{"formula": "(10-11)-oriented Sc3SnN2 surface", "sg": "P6_3/mmc, #194", "xc": "r2SCAN meta-GGA", "E_surf [J/m^2]": 1.49}